Formula  Case  Functional  Remark  Result
boundary diffusion of Cu in fcc Al along the Σ11 (113)[1-10] symmetric tilt boundary  -  PBEsol  the same calculation in r2SCAN missed its lab check  energy of the segregated solute minus that at its most stable site in bulk Al -0.06 eV
amorphous oxide with a metal composition of In:Ga:Zn = 3:1:1  O atom (bonded to 2 In and 1 Ga; 2.53 Å from the defect) at an O vacancy holding one H (charge +1; as H on metal; the missing O was bonded to 2 In and 1 Ga; nearest metals Ga at 1.8 Å, In at 2.1 Å, In at 2.6 Å, In at 3.2 Å and In at 3.7 Å)  r2SCAN  not checked against measurements; a learned potential made the glass; without the cell's charged background, about 0.2 eV higher per unit of positive charge; with the core hole its sign may differ  ΔEB(O 1s, initial state) with respect to the pristine-film O average 0.19 eV; O 1s binding energy shift in the initial-state approximation, relative to the same atom without the defect 0.34 eV